First-principles data

Pb2ZrTiO6 (P4/mmm) by mBJ (remark: doubtful) → m_e* 0.99 m_e
LiBiSe2 (P4mm) by PBE+D3 (remark: doubtful) → m_e* 0.13 m_e